Simulation summary

At the r²SCAN+rVV10 level, polar orthorhombic (Pca21) ZrO2 with Si on 6.25% of the cation sites (clamped to the polar phase's (111) plane at -1% biaxial strain, in its own lowest orientation, one quasi-random Zr30Si2O64 cell) shows a volume per cation site of 33.49 Å³ and a mean in-plane stress (positive if tensile) of -3.9 GPa.
According to rev-vdW-DF2//r²SCAN+rVV10, the etch step (*O)3SiH + HCl(g) → (*O)3SiCl + H2(g) (HCl replacing H) on α-cristobalite SiO2(101) with 4.9 single silanols per nm² (1.63 nm² cell) (remark: r2SCAN+rVV10 missed its lab check on barriers) has an activation barrier (from the adsorbed state) of 1.73 eV, a transition-state energy (relative to the separated reactants) of 1.26 eV and a reverse barrier (from the adsorbed products) of 2.20 eV.